DFT results

tetragonal rutile VO2, ruthenium atom occupying a vanadium lattice site (Ru_{V}), 12.5% Ru doping; r2SCAN (remark: doubtful); density of states within about 0.4 eV of the Fermi level 0.390 states/eV per atom; spin polarisation near the Fermi level 97.98 %; net spin moment of the cell 5 μB; largest spin moment on one atom 0.979 μB
ThPtAl [P31m, trigonal], neutral vacancy on the platinum sublattice (V_{Pt}) (9-fold site), 54 atoms per supercell; PBEsol; density of states within about 0.4 eV of the Fermi level 0.551 states/eV per atom